DFT results

Crystal & Symmetry & Case & Theory & Result \\
\hline
CsPbIrH6 & P3m1 & neutral Pb vacancy, 72-atom cell & r2SCAN0 & theoretical widest gap near the Fermi level 1.691 eV \\
AsSBr & #11 & - & HSE06+D3 & lattice constant a 6.308 Å; lattice constant b 3.710 Å; lattice constant c 6.719 Å; density 3.947 g/cm³; mean distance to the nearest neighbour 2.430 Å; mean distance from S to its 3 nearest neighbours 2.432 Å \\